Computed values

- AlCuS₂ (No. 84), lattice parameters set to CuAlSe₂ values: PBEsol+D3 orientationally averaged effective hole mass (harmonic average) 1.593 m0 [observed: unstrained AlCuS2 (I-42d): hole mass = 1.1 m_e (single crystal, heavy holes, topmost valence band V1, from exciton translation mass 1.0-1.3, exciton reflectivity analysis)]
- TlCs₂Cl₅ (No. 107), [110] axis strained uniaxially by +1.5%: PBEsol orientationally averaged effective hole mass (harmonic average) 1.991 m0, strain energy 0.175 meV/atom, axial stress under uniaxial loading (tensile positive) 0.142 GPa
- Ga₂In₂P₃As (No. 6): PBEsol (remark: doubtful: the gap is so narrow that the bands may be inverted) orientationally averaged effective hole mass (harmonic average) 0.094 m0
- SiO₂ (No. 136), lattice parameters set to GeO₂ values: PBEsol orientationally averaged effective hole mass (harmonic average) 1.357 m0
- Ag₃NaK₂C₆ (No. 12): r2SCAN orientationally averaged effective hole mass (harmonic average) 1.245 m0
- BaHOBr (No. 186): MGGAC (remark: doubtful) orientationally averaged effective hole mass (harmonic average) 3.971 m0
- B₄SbAsP₂ (No. 6): GFN1-xTB (tight binding) orientationally averaged effective hole mass (harmonic average) 0.256 m0
- TaNa₂CsSe₃O (No. 8): PBEsol orientationally averaged effective hole mass (harmonic average) 1.053 m0
- In₃ScS₆ (No. 148): vdW-DF-cx orientationally averaged effective hole mass (harmonic average) 0.902 m0
- H₄CuO₂Cl₂ (No. 53), pressure: 5 GPa: TASK (remark: doubtful) orientationally averaged effective hole mass (harmonic average) 3.065 m0
- ZnNi₃O₇ (No. 148), biaxially strained by +2% in the (0001) plane, cell otherwise fixed: r2SCAN (remark: doubtful) orientationally averaged effective hole mass (harmonic average) 5.342 m0
- LiSeAsS (Cm), -1% biaxial strain in the (100) plane: PBEsol (remark: doubtful) orientationally averaged effective hole mass (harmonic average) 0.217 m0